DFT results

Task: estimate the TASK on r²SCAN geometries result for Ge (Fd-3m) doped with 1.85 at.% substitutional Te (8.1×10²⁰ cm⁻³) (periodic array of neutral dopants, at the undoped r2SCAN lattice, no spin-orbit coupling, conduction band edge taken at L) (remark: the same calculation in HSE06 missed its lab check; the band edge that is followed isn't the host's outermost in this method).
Answer: calculated bandgap shift of the undoped host with the same number of added electrons and a uniform compensating background -0.028 eV

Q: What does TASK on r²SCAN geometries give for GaAs (F-43m) with Si on 3.7% of the As sites (8.1×10²⁰ cm⁻³) (periodic array of neutral dopants, at the undoped r2SCAN lattice, no spin-orbit coupling) (remark: the same calculation in HSE06 missed its lab check)?
A: The calculated E_g(charged) − E_g(neutral) for the undoped host with as many holes in jellium is 0.009 eV, the blue shift of the absorption edge of the undoped host at the same hole concentration in jellium is 0.473 eV, the conductivity effective mass of the undoped host with an equal hole concentration in jellium is 0.406 m_e and the unscreened plasma energy E_p of the host crystal with the same hole density compensated by jellium instead of dopant ions is 1.66 eV.

Q: What does TASK on r²SCAN geometries give for Ge (Fd-3m) doped with 1.56 at.% substitutional Te (6.8×10²⁰ cm⁻³) (periodic array of neutral dopants, at the undoped r2SCAN lattice, no spin-orbit coupling, conduction band edge taken at L) (remark: the same calculation in HSE06 missed its lab check; the band edge that is followed isn't the host's outermost in this method)?
A: The calculated bandgap shift of the undoped host with the same number of added electrons and a uniform compensating background is -0.024 eV.

Q: What does LAK on r²SCAN+rVV10 geometries give for tantalum-doped 2H-MoSe₂ (P63/mmc) at a doping level of 6.7×10²⁰ atoms/cm³ (4.17% Mo-site substitution) (bulk layered crystal, periodic array of neutral dopants, at the undoped r2SCAN+rVV10 lattice, no spin-orbit coupling) (remark: the same calculation in HSE06 missed its lab check)?
A: The calculated E_g(charged) − E_g(neutral) for the undoped host with as many holes in jellium is 0.002 eV.